First-principles data

α-cristobalite SiO2(101) with 4.9 single silanols per nm², band of the C-C stretch of CH bonded to two C and Hf (mixed with the bend of CH bonded to two C and Hf; the higher in wavenumber of 2 such; 4 modes per cell) at the reacting site before the step O-Hf(C5H5)2Cl* + H2O → O-Hf(C5H5)2(OH)* + HCl (earlier: HfCp2Cl2 binds at O-H and loses Cl as HCl), 1.6 nm² cell; r2SCAN+rVV10 (remark: such values missed their lab check in r2SCAN+rVV10); mean harmonic wavenumber weighted by IR intensity: 1395 cm⁻¹; harmonic band position after H → D exchange: 1365 cm⁻¹
Si(110) surface covered with SiO$_2$, Si dangling bond (backed by three Si, a centre of the Pb family) with P in place of the Si near the interface, depth in Si = 0.8 Å, relative to interface 2; HISS (remark: one site in one model; shallow levels aren't counted); stable charge state throughout the Si band gap: 0.00 e
the reaction CHCCHCHO* → CHCCHCO* + H* on Rh(100); rev-vdW-DF2; transition-state C–H bond length for the bond being broken: 1.34 angstrom; imaginary frequency of the transition state (magnitude, rigid slab): 85 cm⁻¹; net atomic Bader charges summed over the adsorbate in the transition state: -0.53 e; ΔZPE‡ (forward): -0.16 eV
gaseous SiMe2(NHtBu), name: (tert-butylamido)dimethylsilicon; G0W0@ωB97X-D3(BJ)//ωB97X-D3(BJ) (remark: not checked against measurements); E$_B$ of occupied level 1 (numbered from the HOMO, degenerate levels grouped): 6.9 eV; E$_B$ of occupied level 2 (numbered from the HOMO, degenerate levels grouped): 9.0 eV; E$_B$ of occupied level 3 (numbered from the HOMO, degenerate levels grouped): 9.7 eV; E$_B$ of occupied level 4 (numbered from the HOMO, degenerate levels grouped): 10.8 eV; E$_B$ of occupied level 5 (numbered from the HOMO, degenerate levels grouped): 11.0 eV; E$_B$ of occupied level 6 (numbered from the HOMO, degenerate levels grouped): 11.4 eV
wurtzite gallium nitride in P6$_3$mc, defect pair of substitutional cadmium on the gallium site and substitutional tin on the gallium site (Cd$_{\mathrm{Ga}}$–Sn$_{\mathrm{Ga}}$), lowest formation energy configuration for each q; DD-r2SCAN (remark: not checked against measurements); (0/+1) level relative to the valence band maximum: 0.35 eV; dε(+1/0)/dP, referenced to the VBM: -5 meV/GPa; pressure coefficient of the (+1/0) transition level relative to the conduction band, as depth below the CBM: 43 meV/GPa
substitutional zinc (Zn_Si) near the interface in an amorphous SiO$_2$-on-InGaZnO$_4$ stack, both layers amorphous, d = 2.1 Å from interface 2 into a-SiO$_2$, local coordination 4 × O; TASK (remark: one site in one model; includes a wider rearrangement of the stack; involves a charge at which the stack's own anions bond to each other; not converged with the cell's size; the same calculation in HSE06 missed its lab check); E$_t$ − E$_v$ (0/-2), a-InGaZnO$_4$: 0.54 eV
aluminum fluoride, PKA on the F sublattice, α-AlF$_3$, 2-fold coordinated by Al, 176-atom supercell at 0 K, recoil along [-0.58 -0.37 0.94 1], 82° from the nearest bond direction, impact parameter 0.9 Å to the F atom 2.8 Å ahead; r2SCAN molecular dynamics; max. KE of any other atom (E$_{PKA}$ = 11.9 eV): 3.5 eV; max. KE of any other atom (E$_{PKA}$ = 14.3 eV): 4.7 eV; max. KE of any other atom (E$_{PKA}$ = 17.2 eV): 5.9 eV; max. KE of any other atom (E$_{PKA}$ = 18.8 eV): 6.6 eV; max. KE of any other atom (E$_{PKA}$ = 20.6 eV): 7.3 eV
alpha-quartz germanium dioxide in P3$_1$21, defect pair of substitutional aluminum on the germanium site and interstitial hydrogen (Al$_{\mathrm{Ge}}$–H$_{\mathrm{i}}$), charge +1, spin 1/2, about C1 symmetry, nucleus: H with 1 O at 0.99 Å, part of the defect, 3.78 Å from the atom with the most spin; HSE06 hybrid DFT (remark: HSE06, which gave the structure, may spread the hole too far); eigenvalue of A(¹H) closest to zero: -1.33 MHz; intermediate-magnitude principal value of the ¹H hyperfine tensor: -1.49 MHz; ¹H principal hyperfine coupling constant (largest in magnitude): 2.08 MHz
gaseous CF3CH2CH3, name: 1,1,1-trifluoropropane; binary-encounter-Bethe (BEB) theory on G0W0 levels//ωB97X-D3(BJ) (remark: this method missed its lab check); maximum total electron-impact ionization cross section: 10.3 Å²
molybdenum phosphide in P-6m2, vacancy-assisted lithium migration, Mo-site substitutional–vacancy pair, vacancy also on the Mo site; RPBE on r2SCAN geometries (remark: the same calculation in r2SCAN missed its lab check; a structure wasn't relaxed in its final electronic state; a saddle isn't fully relaxed); E$_a$ for diffusion at constant c$_v$: 3.60 eV
aqueous-phase Ti–O bond scission by HF + H$_3$O⁺ in the TiO$_2$ model cluster Ti(OH)F$_2$-OTi(OH)$_3$, reactants plus 3 explicit H2O, preformed etchant complex conc. 1 M, incoming group attaches to the metal first; r2SCAN-D4/SMD//B3LYP-D4 (remark: this method missed its lab check; the change with temperature is unreliable; the metal has fewer neighbors than in many solids, so may react far more easily than its film; the metal may hold too few waters; ωB97M-V's barriers on metals are below measured ones; forms with a further bridge, which can be much lower, were left out); log10(k$_{Eyring}$/s⁻¹) per bond at 80 °C with 1 mol/L pre-associated etchant: 4.6
non-crystalline In-Ga oxide of metal composition In:Ga = 3:1, O atom (bonded to 3 In at 2.03 to 2.16 Å), undefected host, quenched structure no. 6; HSE06 on r2SCAN geometries (remark: such values missed their lab check; a learned potential made the glass); C_Q(¹⁷O): 6.18 MHz